Crystal & Case & Functional & Remark & ¹¹⁵In NQCC (C_Q) [MHz] \\
\hline
InGaZnO$_4$ in the amorphous phase & In atom (bonded to 6 O; 3.02 Å from the defect) at interstitial H (charge -1; as a hydroxyl; nearest metals In at 2.4 Å, Zn at 2.5 Å, Ga at 2.6 Å, Zn at 2.9 Å and In at 3.0 Å) & HSE06 on r2SCAN geometries & such values missed their lab check, which had only other elements; a learned potential made the glass; the structure isn't a minimum in HSE06; it may ionize in a larger cell; metals trap two of the electrons, and in HSE06 such forms are almost never as stable as charge +1 & -283 \\